Compound & Space group & Functional & Result \\
\hline
C$_{18}$H$_{16}$FNO & P2$_1$, No. 4 & r2SCAN+rVV10 & main component V$_{zz}$ of the EFG tensor at O -23.1 ×10²¹ V/m²; asymmetry parameter η of the O EFG tensor 0.87; magnitude of the O quadrupole coupling constant 14.3 MHz; highest O NQR frequency 3.87 MHz; main component V$_{zz}$ of the EFG tensor at N -13.7 ×10²¹ V/m²; asymmetry parameter η of the N EFG tensor 0.68 \\
CaHPd$_2$Sb & Cmcm, No. 63 & r²SCAN & main component V$_{zz}$ of the EFG tensor at H 0.99 ×10²¹ V/m²; asymmetry parameter η of the H EFG tensor 0.01; magnitude of the H quadrupole coupling constant 0.069 MHz; highest H NQR frequency 0.052 MHz \\